DFT results

Rh2ZrGa(112) slab (I4/mmm)
functional: the study of adsorption in HSE06 (starting from r2SCAN's structures)
DFT-HSE06 adsorption energy of atomic hydrogen: -0.65 eV
DFT-HSE06 adsorption energy of atomic sulfur: -1.868 eV
HSE06 adsorption energy of H relative to that of S: 1.22 eV

AgMgInSe3 (Cm), (010) surface
functional: the study of adsorption in HSE06 (starting from r2SCAN+rVV10's structures)
remark: at this coverage
DFT-HSE06 adsorption energy of atomic hydrogen: 1.23 eV

InAl3As4(100) slab (P-43m)
functional: the study of adsorption in HSE06 (starting from r2SCAN's structures)
DFT-HSE06 adsorption energy of atomic hydrogen: 0.60 eV

half-Heusler LiAlSi(110) slab
functional: the study of adsorption in HSE06 (starting from r2SCAN's structures)
remark: at this coverage
DFT-HSE06 adsorption energy of atomic hydrogen: -0.11 eV

YSbSe3(001) slab (P21/m)
functional: the study of adsorption in HSE06 (starting from r2SCAN+rVV10's structures)
DFT-HSE06 adsorption energy of atomic hydrogen: 1.27 eV

La8P4Se3 (C2/m), (20-1) surface
functional: the study of adsorption in HSE06 (starting from r2SCAN's structures)
DFT-HSE06 adsorption energy of atomic hydrogen: -0.79 eV

spinel CuInSnS4(101) slab (Imma)
functional: the study of adsorption in HSE06 (starting from r2SCAN+rVV10's structures)
DFT-HSE06 adsorption energy of atomic hydrogen: -1.28 eV

HfTiAs (Pnma), (210) surface
functional: the study of adsorption in HSE06 (starting from r2SCAN's structures)
DFT-HSE06 adsorption energy of atomic hydrogen: -1.37 eV
DFT-HSE06 adsorption energy of atomic nitrogen: -2.60 eV
HSE06 adsorption energy of H relative to that of N: 1.23 eV

Ta2BeSi (P21/m), (100) surface
functional: the study of adsorption in HSE06 (starting from r2SCAN's structures)
DFT-HSE06 adsorption energy of atomic hydrogen: -0.924 eV

Hf2ZrGe2(211) slab (P4/mbm)
functional: the study of adsorption in HSE06 (starting from r2SCAN's structures)
DFT-HSE06 adsorption energy of atomic hydrogen: -1.36 eV
energy of adsorption of OH from the Heyd–Scuseria–Ernzerhof (HSE06) functional: -2.35 eV
HSE06 adsorption energy difference E_ads(H) − E_ads(OH): 0.99 eV

Rh3SnBi2(100) slab (Cmcm)
functional: the study of adsorption in HSE06 (starting from r2SCAN's structures)
DFT-HSE06 adsorption energy of atomic hydrogen: -0.77 eV
energy of adsorption of CO from the Heyd–Scuseria–Ernzerhof (HSE06) functional: -1.854 eV
HSE06 adsorption energy difference E_ads(H) − E_ads(CO): 1.09 eV

TiAg3 (P4/nmm), (001) surface
functional: the study of adsorption in HSE06 (starting from r2SCAN's structures)
remark: on one of two sides that nearly tie
DFT-HSE06 adsorption energy of atomic hydrogen: 0.20 eV

TiV4W(100) slab (F-43m)
functional: the study of adsorption in HSE06 (starting from r2SCAN's structures)
DFT-HSE06 adsorption energy of atomic hydrogen: -1.33 eV

Ti2VMo2 (R-3m), (11-20) surface
functional: the study of adsorption in HSE06 (starting from r2SCAN's structures)
DFT-HSE06 adsorption energy of atomic hydrogen: -1.17 eV
DFT-HSE06 adsorption energy of atomic nitrogen: -2.43 eV
HSE06 adsorption energy of H relative to that of N: 1.26 eV

Ti2PdCu2(110) slab (P4/nmm)
functional: the study of adsorption in HSE06 (starting from r2SCAN's structures)
DFT-HSE06 adsorption energy of atomic hydrogen: -0.97 eV
energy of adsorption of CO from the Heyd–Scuseria–Ernzerhof (HSE06) functional: -3.191 eV
HSE06 adsorption energy difference E_ads(H) − E_ads(CO): 2.22 eV

Ti3SnO(130) slab (Cmcm)
functional: the study of adsorption in HSE06 (starting from r2SCAN's structures)
DFT-HSE06 adsorption energy of atomic hydrogen: -1.34 eV

Sc4ZrNi2Bi(001) slab (I4/mcm)
functional: the study of adsorption in HSE06 (starting from r2SCAN's structures)
DFT-HSE06 adsorption energy of atomic hydrogen: -1.004 eV
energy of adsorption of CO from the Heyd–Scuseria–Ernzerhof (HSE06) functional: -3.72 eV
HSE06 adsorption energy difference E_ads(H) − E_ads(CO): 2.72 eV

RhBiSb (P21/c), (100) surface
functional: the study of adsorption in HSE06 (starting from r2SCAN's structures)
DFT-HSE06 adsorption energy of atomic hydrogen: -0.21 eV
energy of adsorption of CO from the Heyd–Scuseria–Ernzerhof (HSE06) functional: -1.55 eV
HSE06 adsorption energy difference E_ads(H) − E_ads(CO): 1.34 eV

Ca3UO6(01-12) slab (R-3)
functional: the study of adsorption in HSE06 (starting from r2SCAN's structures)
DFT-HSE06 adsorption energy of atomic hydrogen: -0.98 eV

HfTi3N (Pmn21), (010) surface
functional: the study of adsorption in HSE06 (starting from r2SCAN's structures)
DFT-HSE06 adsorption energy of atomic hydrogen: -1.22 eV
DFT-HSE06 adsorption energy of atomic nitrogen: -2.89 eV
HSE06 adsorption energy of H relative to that of N: 1.68 eV

Ag2MgSiS4(010) slab (Pc), slab: large
functional: the study of adsorption in HSE06 (starting from r2SCAN's structures)
remark: at this coverage
DFT-HSE06 adsorption energy of atomic hydrogen: 1.43 eV

beta-MoB2 (R-3m), (10-14) surface
functional: the study of adsorption in HSE06 (starting from r2SCAN's structures)
DFT-HSE06 adsorption energy of atomic hydrogen: -0.992 eV

Zr4TiN5(001) slab (I4/m)
functional: the study of adsorption in HSE06 (starting from r2SCAN's structures)
DFT-HSE06 adsorption energy of atomic hydrogen: -0.23 eV

Ca4Au3Ga (Pmm2), (012) surface
functional: the study of adsorption in HSE06 (starting from r2SCAN's structures)
DFT-HSE06 adsorption energy of atomic hydrogen: -0.686 eV

tetradymite-type Sb2Te2Se (R-3m), (0001) surface
functional: the study of adsorption in HSE06 (starting from r2SCAN+rVV10's structures)
remark: at this coverage
DFT-HSE06 adsorption energy of atomic hydrogen: 1.33 eV

SbSiTe3(0001) slab (R-3)
functional: the study of adsorption in HSE06 (starting from r2SCAN+rVV10's structures)
remark: at this coverage
DFT-HSE06 adsorption energy of atomic hydrogen: 1.23 eV

Ga2SiTe(110) slab (I-42d)
functional: the study of adsorption in HSE06 (starting from r2SCAN's structures)
DFT-HSE06 adsorption energy of atomic hydrogen: -0.25 eV

Ir2NiSi(101) slab (I4/mcm)
functional: the study of adsorption in HSE06 (starting from r2SCAN's structures)
DFT-HSE06 adsorption energy of atomic hydrogen: -0.72 eV
energy of adsorption of CO from the Heyd–Scuseria–Ernzerhof (HSE06) functional: -2.366 eV
HSE06 adsorption energy difference E_ads(H) − E_ads(CO): 1.65 eV

Ta4MoC4(001) slab (I4/m)
functional: the study of adsorption in HSE06 (starting from r2SCAN's structures)
DFT-HSE06 adsorption energy of atomic hydrogen: -0.45 eV
DFT-HSE06 adsorption energy of atomic nitrogen: -1.73 eV
HSE06 adsorption energy of H relative to that of N: 1.286 eV

Zr4AlGe7(116) slab (I-4m2)
functional: the study of adsorption in HSE06 (starting from r2SCAN's structures)
DFT-HSE06 adsorption energy of atomic hydrogen: -0.45 eV
energy of adsorption of OH from the Heyd–Scuseria–Ernzerhof (HSE06) functional: -1.509 eV
HSE06 adsorption energy difference E_ads(H) − E_ads(OH): 1.06 eV

Hf4N5(001) slab (I4/m)
functional: the study of adsorption in HSE06 (starting from r2SCAN's structures)
DFT-HSE06 adsorption energy of atomic hydrogen: -0.043 eV

KHg(100) slab (P-1)
functional: the study of adsorption in HSE06 (starting from r2SCAN's structures)
DFT-HSE06 adsorption energy of atomic hydrogen: 0.30 eV